Q: What does r²SCAN+D3(BJ)-ATM give for the (11-20) surface plane of ScLuLa₂O₆ (P-6m2, no. 187) (7.5 Å film)?
A: The calculated smallest direct gap is 3.404 eV.

Task: estimate the DSH result for MnCs₂Cl₆ (Fm-3m, no. 225).
Answer: calculated gap between filled and empty levels 3.238 eV and largest spin moment on one atom 3.903 μB

Task: estimate the PBEsol result for Pd₂PtHf (P4/mmm, no. 123).
Answer: formation energy -1.0 eV/atom

Q: What does HSEsol give for the (010) surface plane of InBi₃S₆ (P2₁/m, no. 11) (6.0 Å film)?
A: The calculated smallest direct gap is 1.983 eV.

Q: What does SOGGA give for the point defect Ir_Ag in Ag₂O₃ (Fdd2, no. 43) (1 in 12) (remark: doubtful: it includes the strain energy of another functional's geometry)?
A: The substitution energy is -1.3 eV.

Q: What does PET-MAD-S 1.6 (machine-learned potential) give for AgCu (R-3m)?
A: The volume is 15 Å³/atom.

Q: What does PBEsol give for the (11-20) surface plane of GaPtCa (P-6m2, no. 187) (8.6 Å film)?
A: The density of states within about 0.2 eV of the Fermi level is 0.571 states/eV per atom.

Task: estimate the HSE06 result for the (010) surface plane of Cu₅IrZr₆ (Cmmm, no. 65) (6.8 Å film).
Answer: calculated band gap 0.0 eV

Q: What does HISS+SOC give for a 2D sheet of V₂Se (P4/nmm, no. 129) (3 layers)?
A: The density of states within about 0.2 eV of the Fermi level is 0.444 states/eV per atom.

Q: What does PBEsol give for the point defect V_Co× in Ga₅Co (I4/mcm, no. 140) (24-atom cell, Co-rich)?
A: The formation energy is 1.6 eV.

Q: What does r2SCAN give for the (101) surface plane of RuMo₄Nb₅ (P4/mmm, no. 123) (12.5 Å film)?
A: The surface energy is 3.1 J/m2.

Experiment gives V2O3 (R-3c) a formation enthalpy of -290 kcal/mol (298 K).
Task: estimate the HSE06 result for V₂O₃ (C2/m, no. 12) (remark: doubtful: it includes the strain energy of another functional's geometry).
Answer: formation energy -2.3 eV/atom

Q: What does HSE06 give for the (010) surface plane of monoclinic MnCoLa₂O₆ (8.1 Å film)?
A: The mean distance to the nearest neighbour is 1.976 Å, the distance between the film's outermost nuclei is 7.508 Å and the shortest distance between two atoms is 1.791 Å.

Q: What does HSE06 give for the point defect Pb_Ga in AlGaIn₂N₄ (P-42m, no. 111) (1 in 4) (remark: doubtful: it includes the strain energy of another functional's geometry)?
A: The substitution energy is 3.8 eV.

Q: What does r²SCAN+SOC give for the (100) surface plane of PtHfSr (P4/nmm, no. 129) (7.0 Å film)?
A: The work function is 3.1 eV.

Q: What does r2SCAN give for a neutral Cd interstitial in Cd6S5Se (P2/m) (48-atom cell)?
A: The largest shift of a host atom is 0.610 Å.